DFT results

[DFT (r2SCAN)] Ca1 Hf1 Ir2 Ti1 (space group I-4m2, No. 119) (remark: metallic, and in good metals electrons carry most of the heat): B/G ratio = 4.16, compressional wave velocity = 4.09 km s⁻¹, transverse sound velocity = 1.75 km s⁻¹, average sound speed v_avg = 1.97 km s⁻¹, Debye temperature (ΘD) = 214 K, minimum lattice thermal conductivity κ_min = 0.56 W m⁻¹ K⁻¹